DFT results

We ran r2SCAN on AgTaSi2O7 (space group P4bm) and found that its density is 5.04 g/cm³, its energy above competing phases is 25 meV/atom and its cohesive energy is 6.28 eV/atom.